At the r²SCAN level, InSiCN (P3m1) shows a G<sub>VRH</sub> of 105.0 GPa, a Young's modulus (Voigt–Reuss–Hill average) of 262.7 GPa, a single-crystal elastic constant C11 of 322.5 GPa, a single-crystal elastic constant C12 of 94.86 GPa, a single-crystal elastic constant C13 of 79.22 GPa and a single-crystal elastic constant C33 of 439.7 GPa.
At the GGA-PBEsol level, Fr2NbSeBr5 (I4mm) shows a G<sub>VRH</sub> of 5.65 GPa, a Young's modulus (Voigt–Reuss–Hill average) of 14.52 GPa, a single-crystal elastic constant C11 of 21.45 GPa, a single-crystal elastic constant C12 of 5.18 GPa and a single-crystal elastic constant C13 of 8.07 GPa.
According to EAM (force field), monoclinic Ag<sub>2</sub>AuPt (C2/m) has a G<sub>VRH</sub> of 41.19 GPa, a Young's modulus (Voigt–Reuss–Hill average) of 113.5 GPa, a ν<sub>H</sub> of 0.378, a polycrystalline longitudinal sound velocity of 3.643 km s⁻¹, a polycrystalline transverse sound velocity of 1.616 km s⁻¹ and a θ<sub>D</sub> from the mean sound velocity of 215.5 K.
According to PET-OMAD-S (machine-learned potential), hexagonal BiNaK<sub>2</sub> (P6<sub>3</sub>/mmc) has a G<sub>VRH</sub> of 8.60 GPa, a Young's modulus (Voigt–Reuss–Hill average) of 21.06 GPa, a single-crystal elastic constant C11 of 27.54 GPa, a single-crystal elastic constant C12 of 8.13 GPa, a single-crystal elastic constant C13 of 5.44 GPa and a single-crystal elastic constant C33 of 22.62 GPa.
At the r²SCAN level, orthorhombic Ni<sub>3</sub>Co<sub>3</sub>Cr<sub>2</sub> (Fmmm) (remark: doubtful: the cells may be in different spin or electronic states, so their differences needn't come from the stated change) shows a G<sub>VRH</sub> of 95.90 GPa, a Young's modulus (Voigt–Reuss–Hill average) of 240.4 GPa, a highest spin moment of any atom of 2.007 μ_B and a ΔE<sub>mix</sub> vs. Pm-3m CrNi<sub>3</sub> and Pm-3m CrCo<sub>3</sub> of 13.67 meV/atom.
At the SevenNet-l3i5 (machine-learned potential) level, Ba4SiGe (R-3m) shows a G<sub>VRH</sub> of 7.08 GPa, a Young's modulus (Voigt–Reuss–Hill average) of 19.16 GPa, a single-crystal elastic constant C11 of 30.46 GPa, a single-crystal elastic constant C12 of 15.12 GPa, a single-crystal elastic constant C13 of 18.95 GPa and a single-crystal elastic constant C33 of 27.86 GPa.
At the MACE-MPA-0 (machine-learned potential) level, rhombohedral Cu<sub>6</sub>ZrHf (R-3) shows a G<sub>VRH</sub> of 35.55 GPa, a Young's modulus (Voigt–Reuss–Hill average) of 97.86 GPa, a single-crystal elastic constant C11 of 185.0 GPa, a single-crystal elastic constant C12 of 106.8 GPa, a single-crystal elastic constant C13 of 83.57 GPa and a single-crystal elastic constant C33 of 278.5 GPa.
At the MACE-MPA-0 (machine-learned potential) level, Ba2PtNi (R3m) shows a G<sub>VRH</sub> of 7.81 GPa, a Young's modulus (Voigt–Reuss–Hill average) of 20.30 GPa, a single-crystal elastic constant C11 of 44.19 GPa, a single-crystal elastic constant C12 of 18.78 GPa, a single-crystal elastic constant C13 of 3.86 GPa and a single-crystal elastic constant C33 of 23.94 GPa.
According to HSE, hexagonal Cs<sub>3</sub>AuO (cesium auride oxide) (P6<sub>3</sub>/mmc) has a G<sub>VRH</sub> of 2.60 GPa, a Young's modulus (Voigt–Reuss–Hill average) of 6.98 GPa, a single-crystal elastic constant C11 of 13.70 GPa, a single-crystal elastic constant C12 of 4.10 GPa, a single-crystal elastic constant C13 of 1.41 GPa and a single-crystal elastic constant C33 of 25.72 GPa.
According to PET-OMAD-S (machine-learned potential), orthorhombic AuLaSi (Cmcm) has a G<sub>VRH</sub> of 44.45 GPa, a Young's modulus (Voigt–Reuss–Hill average) of 113.9 GPa, a ν<sub>H</sub> of 0.281, a polycrystalline longitudinal sound velocity of 4.040 km s⁻¹, a polycrystalline transverse sound velocity of 2.231 km s⁻¹ and a θ<sub>D</sub> from the mean sound velocity of 261.9 K.
At the PET-OMat-S (machine-learned potential) level, rhombohedral Nb<sub>3</sub>TaTi<sub>3</sub>C<sub>7</sub> (R3m) shows a G<sub>VRH</sub> of 171.8 GPa, a Young's modulus (Voigt–Reuss–Hill average) of 426.5 GPa, a single-crystal elastic constant C11 of 499.2 GPa, a single-crystal elastic constant C12 of 157.5 GPa, a single-crystal elastic constant C13 of 172.1 GPa and a single-crystal elastic constant C33 of 468.0 GPa.
According to MACE-MPA-0 (machine-learned potential), orthorhombic Hg<sub>2</sub>Cd<sub>2</sub>MgS<sub>5</sub> (Imm2) has a G<sub>VRH</sub> of 15.33 GPa, a Young's modulus (Voigt–Reuss–Hill average) of 41.72 GPa, a ν<sub>H</sub> of 0.361, a polycrystalline longitudinal sound velocity of 3.691 km s⁻¹, a polycrystalline transverse sound velocity of 1.721 km s⁻¹ and a θ<sub>D</sub> from the mean sound velocity of 194.7 K.